Within DFT (r2SCAN), the CaNi2Al4Si3(01-11) surface (space group #164) (no spin) is found to have a surface energy per unit area of 1.17 J m⁻².
Within DFT-PBE, the MgCuGe(101) surface (space group #129) is found to have a surface energy per unit area of 0.92 J m⁻².